DFT results

[r²SCAN] Sc4MgNi2Pd2 [I4/mmm]: net magnetization = 0.0 μB/atom